Calculated properties

Compound  Space group  Method  Remark  Result
monoclinic Sm₄N₂S₃  C2/m  r²SCAN  -  r.m.s. amplitude of vibration of samarium parallel to the a axis at 298 K 0.076 Å; root mean square displacement (RMSD) of Sm along the crystallographic b axis at 298 K 0.070 Å; rms displacement of Sm along c at 298 K 0.074 Å; r.m.s. amplitude of vibration of nitrogen parallel to the a axis at 298 K 0.088 Å; root mean square displacement (RMSD) of N along the crystallographic b axis at 298 K 0.077 Å; rms displacement of N along c at 298 K 0.083 Å
cubic potassium hexabromoplatinate(IV)  -  r2SCAN + SOC  The undoped crystal's own electrons and holes change the coefficient by 10 μV/K or more up to 10¹⁸ per cm³ at 900 K, and the second set's often at heavier doping and lower temperature too. Those values hang on the gap, and on giving electrons and holes the same relaxation time. r2SCAN usually makes a gap too narrow. HSE06 gives these bands a gap of 1.94 eV  electrical conductivity per relaxation time σ/τ of the undoped material at 600 K 0.00011 ×10¹⁸ per Ω m s; electrical conductivity per relaxation time σ/τ of the undoped material at 900 K 0.010 ×10¹⁸ per Ω m s